DFT results

rhombohedral CdCl2 (0001) on rhombohedral MgAl2Se4 (0001) by r2SCAN+rVV10 with HSE06 band edges → E_v(CdCl2) - E_v(MgAl2Se4) -3.44 eV, E_c(CdCl2) - E_c(MgAl2Se4) -0.537 eV
palmierite-type Sr3V2O8 (01-15) on tetragonal AlGaAs2 (100) [zincblende (110)], lattice match 2 by r2SCAN+rVV10 with HSE06 band edges → E_v(Sr3V2O8) - E_v(AlGaAs2) -3.83 eV, E_c(Sr3V2O8) - E_c(AlGaAs2) -0.346 eV
A-type Nd2O3 (0001) on cubic GaAs (111)A, lattice match 2 by r2SCAN+rVV10 with HSE06 band edges (remark: 4f levels left out) → E_v(Nd2O3) - E_v(GaAs) -2.95 eV, E_c(Nd2O3) - E_c(GaAs) 1.02 eV
Cmce BaB2Se6(001) on P63/mmc CaIn2P2(10-10) by r2SCAN+rVV10 with HSE06 band edges → E_v(BaB2Se6) - E_v(CaIn2P2) -1.32 eV, E_c(BaB2Se6) - E_c(CaIn2P2) 0.130 eV